Computed values

Compound, Space group, Theory, Negative of the RPA specific enthalpy of formation [kJ/g]
YTcI, No. 166, derived from the RPA on formation and cohesion (on r2SCAN's orbitals), 0.749